When Si–N bond cleavage by F⁻ in the silicon nitride cluster model Si(OH)₂F-NHSiH₃ in aqueous solution (3 further explicit waters, etchant at 1 mol/L, associative path) is calculated with ωB97M-V/SMD//B3LYP-D4 (remark: this method missed its lab check), the complexation free energy at 25 °C (reactant complex minus separated reactants) is 13.5 kJ/mol, the ΔG of TS1 for Si-F bond formation at 25 °C with respect to the separate reactants is 20.7 kJ/mol, the Gibbs free energy of the first intermediate (adduct) relative to the separated reactants at 25 °C is -1.3 kJ/mol, the Gibbs free energy of the second transition state (H transfer) relative to the separated reactants at 25 °C is 58.1 kJ/mol, the Gibbs free energy change from the separated reactants to the second intermediate, an adduct, at 25 °C is 49.8 kJ/mol and the free energy of adduct intermediate IM3 with respect to the isolated reactants at 25 °C is 29.5 kJ/mol.
We ran one-shot HSE06 on r2SCAN+rVV10 orbitals and geometries on a substrate-free Hf₀.₅Zr₀.₅O₂ film 5 cation layers thick, cut parallel to the (010) plane of the antipolar Pbca crystal (indexed on a 10.0 × 5.2 × 5.1 Å cell, Hf and Zr in alternate planes, bare) (remark: not checked against measurements; the k-mesh can miss a band edge) and found that its higher of the two faces' vacuum levels minus the valence band edge energy is 9.08 eV, its E_vac − E_VBM at the surface with the lower E_vac is 8.19 eV, its electron affinity E_ea of the termination with the higher vacuum energy is 4.33 eV, its electron affinity (EA) on the lower-vacuum-level side is 3.45 eV and its calculated VBM–CBM gap (counting any surface states) is 4.75 eV.
We ran r2SCAN+rVV10 on NbOI₂-structured NbOI₂ in the monolayer limit (at -2% biaxial strain, relaxed from a polar start) (remark: not checked against measurements; it has no polar well) and found that its calculated VBM–CBM gap is 0.96 eV.
When O3 adsorbed on bare NiSi(010), in the setting Pnma, whose b is the shortest axis (coverage 0.89 per nm², intact) is calculated with r2SCAN+rVV10 (remark: the thin slab distorts; the surface is metastable, as it has a lower form; at best metastable, as a reacted form is lower in r2SCAN+rVV10), the closest bonding distance of adsorbate O to surface Si is 1.70 Å and the largest change in O-O bond length on adsorption is 0.210 Å.
When AlMe2Cl adsorbed on bare β-Ga2O3(010) (coverage 0.73 per nm², reacted: split into AlCH3Cl (on Ga and O) and CH3 (on Ga), 1 Al-C bond opened) is calculated with RPBE-D3//r2SCAN+rVV10 (remark: not checked against measurements; counts from the monomer, though the vapour can be largely dimers; the surface is metastable, as it has a lower form; other products may be lower), the energy change on reactive adsorption of the gas-phase molecule (negative if exothermic) is -4.40 eV.
When the aqueous conversion of [Cu(H2PO2)(H2O)5]⁺ (octahedral, doublet, ligand bound by 1 O) to [Cu(H2PO2)(H2O)4]⁺ (square pyramidal, doublet, ligand bound by 1 O) (balanced by liquid water; ligand, in any protonation state: hypophosphite) is calculated with ωB97M-V/SMD//B3LYP-D4 with no outer waters (remark: not checked against measurements), the change in standard Gibbs free energy at 25 °C is 3.2 kJ/mol.
When the 5-cation-layer free-standing (111) slab of cubic P4̄3m HfO₂ (at +1.5% biaxial strain, bare, held to its symmetry) is calculated with r2SCAN+rVV10 (remark: this method missed its lab check; keeps its phase only while its symmetry is held), the relative change in interlayer spacing from the bulk value for cation layers 1 and 2 (layer 1 at the positive face of the polarisation) is -1.5 %, the relative change in interlayer spacing from the bulk value for cation layers 2 and 3 (layer 1 at the positive face of the polarisation) is 0.2 %, the relative change in interlayer spacing from the bulk value for cation layers 3 and 4 (layer 1 at the positive face of the polarisation) is 0.1 % and the relative change in interlayer spacing from the bulk value for cation layers 4 and 5 (layer 1 at the positive face of the polarisation) is -1.6 %.
When the first transition state in the aqueous cleavage of the Si-O bond of Si(CH=CH2)(OH)2-OSiH3 (a cluster model of a low-k film or a silane's monolayer) by HF (3 further explicit waters, etchant at 1 mol/L, associative path; at this point: Si-F forms and 2 H transfers) is calculated with ωB97M-V/SMD//B3LYP-D4, the Wiberg bond index of the Si–O bond to the leaving group is 0.59, the IAO net charge q(Si) of the central atom is 1.79 e, the leaving-oxygen IAO charge is -1.04 e and the forming-bond Si–F Wiberg index is 0.32.
When an N atom (in C3H8N; bonded to 2 C, and to Si of the surface) of the adsorbed product of the step Hf(NEtMe)4 → Hf(NEtMe)3* + NEtMe* on clean β-Si₃N₄(0001) slab (coverage 0.67 per nm²) is calculated with PBEsol ΔSCF on r2SCAN+rVV10 geometries (remark: its lab check passed, but had no case like this; the surface is metastable, as it has a lower form; the product may have lower forms), the N 1s XPS binding energy referred to the vacuum level of the surface before adsorption and calibrated to a single measured peak is 403.60 eV and the N 1s binding energy shift relative to the substrate peak is 0.79 eV.
When a shorted capacitor of tetragonal (P4mm) BaTiO3 (001) between Pt(001) electrodes (13 cation planes thick, ending in TiO2, fcc Pt strained to fit the film, abrupt single-domain model, planes counted from the interface that the polarization points away from) is calculated with r2SCAN+rVV10 (remark: not checked against measurements), the cation ⟨q_Bader⟩ in cation layer 7 is 2.30 e, the cation ⟨q_Bader⟩ in cation layer 8 is 1.56 e, the cation ⟨q_Bader⟩ in cation layer 9 is 2.30 e, the cation ⟨q_Bader⟩ in cation layer 10 is 1.56 e, the cation ⟨q_Bader⟩ in cation layer 11 is 2.29 e and the cation ⟨q_Bader⟩ in cation layer 12 is 1.56 e.
When monoclinic (P21/c) Hf0.5Zr0.5O2 with Ge on 18.8% of the cation sites (stress-free, one quasi-random Hf13Zr13Ge6O64 cell) is calculated with PBEsol, the mean static dielectric constant at fixed strain is 19.2, the lowest principal clamped static permittivity ε^S is 16.5, the intermediate principal value of the clamped static dielectric tensor is 19.6 and the highest principal static relative permittivity at constant strain is 21.5.
We ran r2SCAN+rVV10 on r2SCAN geometries on the recoil ejection of Si from the surface of H/Si(111) with one H atop every surface Si atom (kick along the outward normal to the Si atom, which has 4 Si-Si bonds to the surface and lies 2.26 Å below the highest atom, 1.15 nm² cell at 0 K) (remark: the same calculation in r2SCAN missed its lab check on differences between elements' cohesive energies) and found that its neutral Si removal energy at frozen geometry is 9.42 eV.
When the gas-phase reaction Nb(CH3)3Cl2 → Nb(CH3)Cl2 + C2H6 is calculated with ωB97M-V//PBE0-D3(BJ) (remark: not checked against measurements), the ΔH_rxn at 298 K is 69.7 kJ/mol.
When an In atom (bonded to 5 O; to 6 O without the defect; 2.39 Å from the defect) at an O vacancy (charge 0; the missing O was bonded to 3 In; nearest metals In at 1.7 Å, In at 2.1 Å, In at 2.4 Å, Ga at 2.9 Å and Ga at 3.5 Å) in amorphous InGaZnO4 (cooled at 3 K/ps) is calculated with LAK on r2SCAN geometries (remark: such values missed their lab check, which had only other elements; a learned potential made the glass), the C_Q (e²qQ/h) of ¹¹⁵In is 381 MHz.
We ran r2SCAN ΔSCF on a Zn atom (with a share of the trapped electrons; neighbours O at 1.95, 2.10 and 2.28 Å; nearest metal In at 2.68 Å; 2.45 Å from the defect) at interstitial H (charge -1; as a hydroxyl; nearest metals Zn at 2.4 Å, Zn at 2.4 Å, In at 2.7 Å, In at 2.7 Å and Ga at 2.7 Å) in amorphous indium gallium zinc oxide with an atomic ratio of In:Ga:Zn = 5:1:3 (remark: not checked against measurements; a learned potential made the glass; it may ionize in a larger cell; metals trap two of the electrons, and in HSE06 such forms are almost never as stable as charge +1; without the cell's charged background, about 0.2 eV higher per unit of positive charge) and found that its ΔE_B(Zn 2p) with respect to the pristine-film Zn average is 0.12 eV.
We ran ωB97M(2)//PBE0-D3(BJ) on the gas-phase reaction BMe2 → BMe + Me (remark: not checked against measurements) and found that its ΔH_diss(298 K) of the bond is 316.4 kJ/mol.
When the etch step (*Si)SiCl3 → *SiCl + SiCl2(g) (SiCl2 leaving; once the site has reacted with 2 HCl) on Si₀.₅Ge₀.₅(100)-(2×1), with one Cl on each dimer atom (1.22 nm² cell) is calculated with HSE06-D3(BJ)//r2SCAN+rVV10 (remark: not checked against measurements; includes the strain of a crowded layer; one random arrangement of the alloy), the ΔE_rxn (to adsorbed products) is 1.12 eV.
We ran ωB97M-V//r2SCAN+rVV10 on VCl4 adsorbed on hydroxylated α-Al2O3(0001), with 15.3 bridging OH per nm² (coverage 0.73 per nm², intact) (remark: not checked against measurements; a bond of the surface opens) and found that its adsorption energy, negative when adsorption is favourable is -1.85 eV.
When MoOF adsorbed on the Mo(321) surface is calculated with r2SCAN+rVV10//rev-vdW-DF2 (remark: the same calculation in rev-vdW-DF2 missed its lab check), the surface binding energy of the adsorbate, E_b (negative if bound) is -6.52 eV and the ΔE_f [Mo(s), HF(g), H₂O(g), H₂(g) reference] is -3.13 eV.
When the gas-phase dissociation SnHEt2 → SnEt2 + H is calculated with r2SCAN-D4//ωB97X-D3(BJ) (remark: not checked against measurements), the D_0 is 2.09 eV.
When electron-impact dissociative attachment of WF₃(NH₂) gas forming WF₂(NH₂) and F⁻ is calculated with PBE0-D3(BJ)//ωB97X-D3(BJ) (remark: not checked against measurements; a ground state's spin is unsure), the thermodynamic threshold energy at 0 K is 1.84 eV.
When the gas-phase reaction Ni(dmp)2 → Ni(dmp) + dmp (dmp: 3-dimethylaminopropyl) is calculated with ωB97M(2)//PBE0-D3(BJ) (remark: not checked against measurements; far from the other functionals), the ΔH_diss(298 K) of the bond is 371.3 kJ/mol.
We ran r2SCAN on r2SCAN+rVV10 geometries on a surface Rh atom (bonded to H and 9 Rh, and to C of the adsorbate; 0.1 Å above the adsorbate-free surface's top heavy atom; one of 2 alike) beside intact adsorbed Ru(EtCp)2 on adsorbate-free Rh (111) facet (coverage 1.01 per nm²) (remark: partly dissociated, with a bond stretched by over 18%) and found that its Bader charge on Rh in the ground state is 0.01 e, its net Bader charge of the core-ionized rhodium atom, core-hole charge included is -0.10 e and its range of initial-state Rh 3d5/2 core-level shifts among like atoms (max − min) is 0.13 eV.
We ran HSE06-D3(BJ)//r2SCAN+rVV10 on the reaction Si2H6(g) → Si2H5* + H* (dissociative adsorption) at the two atoms of one dimer (bare Si and bare Si) on clean Si(001)-(2×1) with one C atom in the nearest equivalent top-layer site not bonded to the reaction site (2.36 nm² cell) (remark: r2SCAN+rVV10 missed its lab check on barriers) and found that its energy barrier measured from the adsorbed state is 0.21 eV, its transition state energy with respect to the isolated reactants is -0.58 eV, its activation energy for the back reaction is 2.05 eV and its overall activation energy, largest rise from any state to a later one is 0.21 eV.